Simulation summary

compound; space group; theory; S-wave velocity of the polycrystalline material [km/s]; Debye temperature Θ_D from the average sound velocity [K]
MgZnCdSeTe2; C2; PET-OMat-S (machine-learned potential); 1.870; 198.5
ScZr₂N; Cmmm, #65; DFT-HSE06; 2.441; 311.4